Calculated properties

clean (0001) facet of Ru, reaction Hf(OtBu)4 → C16H35HfO4* + H* (by C-H scission; Hf(OtBu)4 = tetrakis(tert-butoxo)hafnium) at a full inhibitor layer of aniline (bound by aniline → C6H6N* + ½ H2; 1.9 per nm²), cell footprint 1.57 nm² by rev-vdW-DF2//r2SCAN+rVV10 (remark: not checked against measurements) -> energy of the transition state with respect to the separated reactants 0.14 eV, ETS − EIS, with the adsorbed state as initial state (IS) 1.06 eV, increase in TS energy caused by the inhibitor, relative to the uninhibited surface, each at its best site 1.69 eV, ΔE_rxn (separated reactants → adsorbed products) -0.36 eV
amorphous ternary oxide containing indium and gallium in a mole ratio of 1 to 2, In atom (bonded to 6 O at 2.05 to 2.24 Å), quenched structure 2, no defects by LAK on r2SCAN geometries (remark: such values missed their lab check, which had only other elements; a learned potential made the glass; the sign means little, as η is near 1) -> ¹¹⁵In C_Q -182 MHz
dimer-reconstructed Si(100)-(2×1) surface with each dimer atom capped by one H, etch step (*Si)SiCl3 → *SiCl + SiCl2(g) (SiCl2 leaving; once the site has reacted with 2 HCl), simulation cell with a 1.18 nm² cross-section parallel to the surface by transition-state theory on RPBE//r2SCAN+rVV10 (remark: r2SCAN+rVV10 missed its lab check on barriers; the products lie above the transition state) -> log10 k for crossing the barrier at 25 °C (k in s⁻¹) -11.4, log10 k for crossing the barrier at 250 °C (k in s⁻¹) -0.6, log10 k for crossing the barrier at 600 °C (k in s⁻¹) 5.1
Nb5Ga4 (P63/mcm, #193), after r2SCAN structural relaxation by r²SCAN -> average Fermi velocity 3.63 ×10⁵ m/s
reaction MoH2Cp2(g) + 2 SiCl4(g) + 4 H2(g) → MoSi2(s) + 2 CpH(g) + 8 HCl(g) by CCSD(T) with measured sublimation enthalpies and rev-vdW-DF2's formation energy of the solid -> ΔHr at 298 K 4.24 eV
the reaction Ti(CH3CH(CH2)CH3)Br3* → Ti(CH3C(CH2)CH3)Br3* + H* on Al-terminated Al3Ti(110) by harmonic transition-state theory on rev-vdW-DF2 (remark: this method missed its lab check on barriers; further bonds break past the saddle) -> decadic logarithm of the forward rate coefficient in s⁻¹ at 200 °C 5.9, decadic logarithm of the forward rate coefficient in s⁻¹ at 300 °C 7.2, decadic logarithm of the forward rate coefficient in s⁻¹ at 400 °C 8.1, lg(k_rev/s⁻¹) at 300 °C, site-normalised, unit coverages 10.2
gas-phase reaction MoCl5 + Si(NH2)(OSiH3)3 → Mo(NHSi(OSiH3)3)Cl4 + HCl, second reactant: a molecular model of an amino group on oxide; surface modeled: silicon oxynitride by ωB97M-V//ωB97X-D3(BJ) -> Eckart tunneling correction factor for the highest transition state at 100 °C 1.2, Eckart tunneling correction factor for the highest transition state at 200 °C 1.2, Eckart tunneling correction factor for the highest transition state at 300 °C 1.1, Eckart tunneling correction factor for the highest transition state at 400 °C 1.1
gas-phase reaction AlBrI2 → AlBrI + I by a collision-limit estimate on ωB97M(2)//PBE0-D3(BJ) with Lindemann falloff (remark: not checked against measurements) -> log10(k_max / s⁻¹) at 300 °C in 100 Pa N2, with k_max an upper bound on the rate constant -16.4
a-InGaZnO4 model prepared by cooling at 270 K/ps, In atom (neighbours O at 2.02, 2.03, 2.15, 2.32 and 2.42 Å; nearest metal In at 3.12 Å; 2.77 Å from the defect) at an O vacancy (charge +1; the missing O was bonded to 3 In and 1 Ga; nearest metals In at 2.1 Å, In at 2.3 Å, Ga at 2.7 Å, In at 2.8 Å and In at 3.6 Å) by r²SCAN (remark: not checked against measurements; a learned potential made the glass; it may ionize in a larger cell; this method's Ga and In couplings were 30 to 70% too small in two measured radicals; the isotropic part lacks core polarization; this form is never the stable one in HSE06) -> ¹¹⁵In hyperfine tensor average (Axx + Ayy + Azz)/3 239 MHz, ¹¹⁵In A-tensor principal value (smallest by absolute value) 237 MHz, ¹¹⁵In HFCC (intermediate-magnitude principal component) 239 MHz, largest-magnitude principal value of the ¹¹⁵In hyperfine tensor 241 MHz
the aqueous cleavage of the Si-O bond of Si(OH)2-O in the ring Si(OH)2O(Si(OH)2O)3 (a cluster model of SiO2) by HF with H3O⁺, 3 further explicit waters, etchant at 1 mol/L, its parts already together, associative path by r2SCAN-D4/SMD//B3LYP-D4 (remark: this method missed its lab check; in ωB97M-V/SMD it lies below a neighboring minimum, so is no barrier from that side) -> relative Gibbs energy of TS2 (hydrogen transfer, 25 °C, separated reactants as zero) 20.3 kJ mol⁻¹, Gibbs free energy of the fourth transition state (Si-O bond cleavage) relative to the separated reactants at 25 °C 32.3 kJ mol⁻¹
clean (110) surface of RuAl, surface Ru atom (bonded to 6 Al and 4 Ru, and to Ti of the adsorbate; 0.1 Å below the adsorbate-free surface's top heavy atom) beside reacted TiCl4 (split into Cl3Ti (on Al and Ru) and Cl (on Al and Ru)), coverage 1.00 × 10¹⁴ cm⁻² by r2SCAN on r2SCAN+rVV10 geometries (remark: other products may be lower) -> Bader atomic charge q(Ru) in the electronic ground state -1.92 e, atoms-in-molecules (AIM) charge on Ru with the core vacancy present and its charge counted -1.83 e
gas-phase reaction BH2(NEtMe) → BH + HNEtMe by transition-state theory on ωB97M(2)//PBE0-D3(BJ) (remark: not checked against measurements; the saddle lies below the separated products; the program warned about an electronic state) -> common logarithm of the unimolecular rate coefficient in the high-pressure limit (s⁻¹), 200 °C -38.8, common logarithm of the unimolecular rate coefficient in the high-pressure limit (s⁻¹), 300 °C -28.9, common logarithm of the unimolecular rate coefficient in the high-pressure limit (s⁻¹), 400 °C -22.0
clean Si(001)-2×1 at an in-plane strain of −3.0%, reaction P (adatom) + Si (top layer) → P (top layer) + Si (adatom) (an adatom's exchange into the top layer), cell cross-section 2.22 nm² parallel to the surface by r2SCAN+rVV10 (remark: not checked against measurements) -> activation energy Ea 1.12 eV, Ea,rev 0.69 eV
CaNi2P2 (I4/mmm, #139), after r2SCAN structural relaxation by r2SCAN + Boltzmann transport with a constant mean free path (remark: this method missed its lab check; the bands' parts of the mean Hall coefficient nearly cancel, so unequal scattering could change even its sign) -> ordinary low-field Hall coefficient RH for B ∥ a at 295 K (negative for electrons) -0.407 ×10⁻¹⁰ m³/C, ordinary weak-field Hall coefficient at 295 K with the field along the c axis (negative for electron-like carriers) 0.020 ×10⁻¹⁰ m³/C, orientationally averaged weak-field ordinary Hall coefficient at 295 K -0.265 ×10⁻¹⁰ m³/C
removal of one hydrogen atom from an isolated (CH2SiH3)2 molecule to leave SiH3CHCH2SiH3, parent molecule: 1,4-disilabutane by B2GP-PLYP-D3(BJ)//ωB97X-D3(BJ) (remark: not checked against measurements) -> bond cleavage energy at 0 K 3.93 eV
polar o-Hf0.5Zr0.5O2 with 3.12% of the cations replaced by C, relaxed lattice parameters and positions (zero stress), one Zr16Hf15CO64 SQS, no configurational averaging by r²SCAN (remark: not checked against measurements) -> a-axis lattice constant 5.266 Å, lattice parameter b 5.057 Å, cell parameter c 5.081 Å